Computed values

At the optB88-vdW//rev-vdW-DF2 level, the elementary step CHCHCHCC* + * → C$_{2}$H$_{2}$* + CHCC* on Si-terminated NbSi$_{2}$(10$\bar{1}$2) (remark: the same calculation in rev-vdW-DF2 missed its lab check; the barrier may be far too high, as the path may not begin at the reactant's lowest pose) shows an E$_{a}$ from the adsorbed reactant of 1.68 eV.

At the RPBE//rev-vdW-DF2 level, chlorine loss from adsorbed SiCl$_{2}$OH (SiCl$_{2}$OH* → SiClOH* + Cl*) on the Mo/Si-terminated (110) slab of tetragonal MoSi$_{2}$ (remark: the saddle is mainly another motion than the bond's breaking; the top lies below the separated reactants or products) shows an E$_{a}$ from the adsorbed reactant of -0.04 eV.

At the rev-vdW-DF2 level, the dissociation of adsorbed CH$_{3}$CCH$_{2}$ into adsorbed CH$_{3}$CCH and adsorbed H on the Si-terminated (021) surface of C49-TiSi$_{2}$ (indexed with a < c < b) (remark: this method missed its lab check) shows an E$_{a}$ from the adsorbed reactant of 0.53 eV.

According to rev-vdW-DF2, the reaction C2H4* → CH2CH* + H* on Al/Sc-terminated Al3Sc(111) precovered with 13.8 N per nm² (1.16 nm² cell) (remark: this method missed its lab check on clean surfaces' barriers; the surface itself rearranges; the layer rearranges into a lower form than its reference; the layer has a lower arrangement that the search missed; the barrier may be too high, as the path starts above the reactants' lowest state; counts from the reactant's rearranged layer; the top may be too high, as its layer is in a higher form than the reactant's; the layer is metastable) has an E$_{a}$ from the adsorbed reactant of 1.99 eV.

According to optB88-vdW//rev-vdW-DF2, the elementary step CH$_{2}$C(CH$_{2}$)NH* + * → CH$_{2}$C(CH$_{2}$)N* + H* on Cu(111) (remark: the same calculation in rev-vdW-DF2 missed its lab check) has an E$_{a}$ from the adsorbed reactant of 1.70 eV.

According to rev-vdW-DF2, the reaction Mo((CH3)3CN)2(N(CH3)2)2* → Mo((CH3)3CN)(N(CH3)2)2* + (CH3)3CN* on Mo(110) precovered with 9.1 H per nm² (cell cross-section 1.75 nm^2) (remark: this method missed its lab check on clean surfaces' barriers) has an E$_{a}$ from the adsorbed reactant of 0.59 eV, an apparent activation barrier, referenced to the gas-phase reactant of -3.58 eV and a TS energy shift, covered minus clean surface, gas-referenced of 0.64 eV.

At the r2SCAN+rVV10//rev-vdW-DF2 level, F atom transfer from adsorbed SiFN(CH$_{3}$)$_{2}$ to the Si-terminated Mo$_{3}$Si(110) surface, leaving SiN(CH$_{3}$)$_{2}$* (remark: the same calculation in rev-vdW-DF2 missed its lab check) shows an E$_{a}$ from the adsorbed reactant of 0.79 eV.

At the RPBE//rev-vdW-DF2 level, AlH(CH$_{2}$CHCH$_{2}$)* → AlH* + CH$_{2}$CHCH$_{2}$* on Al/Ir-terminated IrAl(110) shows an E$_{a}$ from the adsorbed reactant of 0.60 eV.

At the RPBE//rev-vdW-DF2 level, the reaction acac* → CH3C(O)CHC(CH2)O* + H* on Ni(111) (acac: acetylacetonate) shows an E$_{a}$ from the adsorbed reactant of 0.65 eV.

At the RPBE//rev-vdW-DF2 level, MoO$_{2}$(NH$_{3}$)Cl* decomposition to MoO$_{2}$(NH$_{3}$)* + Cl* over Mo/N-terminated β-Mo$_{2}$N(001) (remark: the barrier may be too low, as DFT didn't follow the whole path) shows an E$_{a}$ from the adsorbed reactant of 0.44 eV.

At the r2SCAN+rVV10//rev-vdW-DF2 level, the reaction Ti(N(CH3)2)2(C2H4)Cl* → Ti(N(CH3)2)2Cl* + C2H4* on Al-terminated γ-TiAl(110) (remark: the same calculation in rev-vdW-DF2 missed its lab check; the energy of spin polarization is rev-vdW-DF2's; the program warned about an electronic state; the slab's lower magnetic state isn't used) shows an E$_{a}$ from the adsorbed reactant of 0.74 eV.

According to optB88-vdW//rev-vdW-DF2, the dissociation of adsorbed cyclo[C(CH$_{2}$CH$_{3}$)(SiH$_{2}$)CHCHCHCH] into adsorbed EtCp and SiH$_{2}$ on the Si-terminated (111) surface of NiSi$_{2}$ (remark: the same calculation in rev-vdW-DF2 missed its lab check) has an E$_{a}$ from the adsorbed reactant of 1.05 eV.